Q: What does PET-MAD-S 1.6 (machine-learned potential) give for the (11$\bar{2}$0) surface plane of BiYO$_3$ (space group P3m1, no. 156) (slab thickness = 5.6 Å)?
A: The surface energy is 0.79 J/m².

Task: estimate the r²SCAN result for the (0001) surface plane of WPb$_2$ (space group P6$_2$22, no. 180) (slab thickness = 12.7 Å).
Answer: density of states within about 0.2 eV of the Fermi level 0.665 states/eV per atom

Q: What does optB88-vdW give for the (11$\bar{2}$0) surface plane of ordered Ga$_{0.5}$Al$_{0.5}$BN$_2$ (space group P3m1, no. 156) (slab thickness = 7.2 Å)?
A: The calculated smallest direct gap is 2.073 eV.

Q: What does PBE give for Na$_6$AuCuO$_4$ (space group Cmmm, no. 65) (remark: doubtful)?
A: The hole mass (harmonic mean over directions) is 6.743 m_e.

Q: What does PET-OMat-S+D3(BJ) (machine-learned potential) give for ordered GaTe$_{0.5}$Se$_{0.5}$ (space group P3m1, no. 156)?
A: The shear modulus (Hill average) is 17.94 GPa, the Young's modulus (Hill average) is 44.45 GPa, the elastic constant C11 is 78.72 GPa, the elastic constant C12 is 21.96 GPa, the elastic constant C13 is 10.26 GPa and the elastic constant C33 is 35.65 GPa.

Q: What does PBEsol give for the (001) surface plane of Na$_4$IrO$_4$ (space group I4/m, no. 87) (slab thickness = 9.4 Å)?
A: The work function is 3.26 eV.

Q: What does rVV10 give for a Br dopant on a S site (Br$_{\mathrm{S}}$) in alpha-tin monosulfide (space group Pnma, no. 62) (+2.4% (100) epitaxial strain, dopant fraction 1/16)?
A: The calculated widest gap near the Fermi level is 0.996 eV and the calculated gap between filled and empty levels is 0.000 eV.
In the lab, undoped SnS (herzenbergite, Pnma) shows a band gap of 1.1 eV (indirect).

Q: What does r²SCAN give for the (010) surface plane of ordered Mg$_{0.25}$Cd$_{0.25}$Zn$_{0.5}$O (space group Amm2, no. 38) (slab thickness = 11.8 Å)?
A: The work function is 5.43 eV.